DFT results

At the r²SCAN+U+rVV10 level, CsCrBr<sub>3</sub> (caesium chromium tribromide) [P4/mbm] shows a highest magnetic moment on any atom of 3.61 Bohr magnetons, a magnetization of 0.31 T, a magnitude of the spin polarisation P at the Fermi energy of 100 % and an energy gain of the FM state over the most stable alternative spin configuration of 10 meV per magnetic atom.

According to r2SCAN, NaBeAsO4 [Cc] has a clamped-ion permittivity ε<sub>∞</sub> computed with the r2SCAN functional of 2.66.

At the r²SCAN+U level, FeLi<sub>2</sub>O<sub>3</sub> [P3<sub>1</sub>] shows a total magnetic moment per atom of 0.67 μB per atom.

At the r2SCAN level, WBe5 [F-43m] shows a mass density of 6.73 g cm⁻³, a signed distance to the hull of all other phases (positive above) of 343 meV/atom, a cohesive energy of the solid of 4.33 eV atom⁻¹ and a N(E<sub>F</sub>) of 0.48 per eV per atom.

At the r²SCAN+U level, WK<sub>2</sub>Br<sub>6</sub> [P2<sub>1</sub>/c] shows a maximum spin polarization of the current over all directions of 0.0 %, a maximal altermagnetic spin-splitting energy of 0.00 eV, a mean altermagnetic band splitting of 0.000 eV and an energy by which the lowest altermagnetic ordering is favored over its best non-AM competitor of -2.0 meV per magnetic atom.

At the PBE level, Sc3SnC [Pm-3m] shows a mass density of 4.74 g cm⁻³, a signed distance to the hull of all other phases (positive above) of -199 meV/atom, a cohesive energy of the solid of 5.47 eV atom⁻¹ and a N(E<sub>F</sub>) of 0.53 per eV per atom.

At the PBEsol+DMFT at 600 K, paramagnetic level, VOBr2 [Imm2] (double counting: following, kelvin: 600) shows a paramagnetic DFT+DMFT gap of 0.6 eV, a maximum single-axis long-lived local moment of the paramagnetic phase from DMFT of 1.1 Bohr magnetons and a max. local √⟨m_z²⟩ (DMFT) of 1.70 Bohr magnetons.

At the PBE level, BaAg<sub>2</sub>O<sub>2</sub> [I4<sub>1</sub>/amd] shows a calculated lowest direct bandgap of 1.82 eV.